First-principles data

When Zr2BN in #63 is calculated with HSE12s, the calculated band gap is 0.00 eV.